Simulation summary

When MoCu3 in Pmmm is calculated with r²SCAN, the theoretical density is 9.397 g/cm3, the average nearest-neighbor distance is 2.500 Å, the length of lattice vector a is 2.500 Å, the b is 3.701 Å, the lattice parameter c is 5.473 Å and the d_min(Mo–any atom) is 2.500 Å.
We ran PBEsol0 on C8H6O4 in P-1 (at 1 GPa) and found that its calculated Eg is 4.25 eV.
We ran r2SCAN+SOC on ZnGeSe in P3m1, no. 156 and found that its volume per atom is 19.6 A^3/atom.
When a two-dimensional crystal of Ti2ZrHfSe8 is calculated with TASK, the calculated Eg is 0.49 eV.
When TaAg6Sb in P4/mmm is calculated with HSE06 (remark: doubtful: it relaxed to a cell whose proportions differ from the given one's by over 8%), the elastic modulus C33 is 101.3 GPa, the elastic modulus C44 is 44.31 GPa, the isotropic Poisson ratio (VRH) is 0.417, the longitudinal sound velocity vl (polycrystalline) is 3.415 km s⁻¹, the S-wave velocity of the polycrystalline material is 1.291 km s⁻¹ and the elastic-constant Debye temperature TD is 165.0 K.
We ran OFR2 on rhodium metal (Rh) (+2% biaxial strain in (110), no Poisson relaxation) and found that its electronic DOS in a window of about ±0.2 eV centered on the Fermi energy is 1.390 states/eV per atom, its mean carrier speed at the Fermi energy is 5.791 10⁵ m/s, its E_strained − E_unstrained is 21.76 meV atom⁻¹ and its avg. in-plane stress (+ = tension) is 12.74 GPa.
When Ti3HfO8 in C2/m, no. 12 is calculated with MACE-MPA-0 (machine-learned potential), the volume per atom is 11.2 A^3/atom.
We ran HSE06 on delta-SnAu in P6_3/mmc, no. 194 ((0001)-plane biaxial strain: +1%) and found that its calculated Eg is 0.00 eV. Experiment gives unstrained SnAu (B8_1, P63/mmc) a band gap of 0 eV (a metal, no gap).
We ran MS2 on Ge3Si in P2_1/m, no. 11 ((001)-plane biaxial strain: -2%) and found that its calculated Eg is 0.19 eV.
We ran PBEsol on Ni5Pt3Mn2 in P4/mmm, no. 123 and found that its length of lattice vector a is 2.698 Å, its lattice parameter c is 16.95 Å, its theoretical density is 13.30 g/cm3 and its average nearest-neighbor distance is 2.519 Å.
We ran PBEsol+DMFT on Fe5Hf in F-43m, no. 216 ((001)-plane biaxial strain: -2%) and found that its largest local d moment surviving at long times in the paramagnet is 2.230 Bohr magnetons and its largest instantaneous d-electron local moment is 2.594 Bohr magnetons.
When Co4VHf3 in P4/mmm, no. 123 ((001)-plane biaxial strain: +1%) is calculated with PBEsol, the calculated Eg is 0.00 eV.